DFT results

Calculations on the etch step (*O)3Si(OH) + H2O(g) + H2O(g) → (*O)2Si(OH)2 + *OH + H2O(g) (H2O breaking the Si-O back bond, with a second H2O as the proton's relay) on a-SiO2 with a free-OH surface coverage of 1.4 groups/nm² (at the Si that starts bonded to O at 1.62, O at 1.63, O at 1.65 and O at 1.66 Å, whose 1.66 Å bond breaks, 1.45 nm² cell) with r²SCAN+rVV10 (remark: one patch of a glass that a learned potential made; one site of one small amorphous model; the surface is metastable, as it has a lower form) yield a vacuum-aligned highest occupied level of the product slab, free of gaseous products of -8.04 eV, an E_LUMO − E_vac of the slab (after the step, any gaseous product desorbed) of -2.03 eV and a Δμ⊥ per cell (outward positive, post-step minus pre-step surface, any gas product gone) of 0.00 e Å.